AgAuAl2O4 [R-3m, no. 166]; r2SCAN meta-GGA; density ρ 7.93 g/cm3; decomposition energy (negative if stable) 11 meV per atom; cohesive energy (E_coh) 5.24 eV per atom
TaHS2 [P-62c, no. 190]; r2SCAN+rVV10; density ρ 6.48 g/cm3; decomposition energy (negative if stable) 9 meV per atom; cohesive energy (E_coh) 5.21 eV per atom
TaSb [Fm-3m, no. 225], NM calculation; r2SCAN+rVV10; density ρ 11.42 g/cm3; cohesive energy (E_coh) 4.97 eV per atom; density of states at the Fermi level 0.871 per eV per atom
ZrV(BO3)2 [R-3, no. 148]; r2SCAN meta-GGA; density ρ 4.26 g/cm3; decomposition energy (negative if stable) 40 meV per atom; cohesive energy (E_coh) 6.84 eV per atom
Cu2Ti5O11 [P1, no. 1], NM calculation; r2SCAN+U; density ρ 3.86 g/cm3
NdTbGaAlO6 [P21]; HSE06 hybrid DFT; density ρ 7.58 g/cm3; decomposition energy (negative if stable) 33 meV per atom
Cs2Te [Pnma, no. 62]; r2SCAN+rVV10; density ρ 4.48 g/cm3; decomposition energy (negative if stable) -163 meV per atom; cohesive energy (E_coh) 2.61 eV per atom [expt.: density = 4.3 g/cm³ (pycnometric)]
1T'-TaTe2; r2SCAN+rVV10; density ρ 9.04 g/cm3; decomposition energy (negative if stable) -41 meV per atom; cohesive energy (E_coh) 4.88 eV per atom; density of states at the Fermi level 0.34 per eV per atom [expt.: density = 9.4 g/cm³ (monoclinic, 298 K)]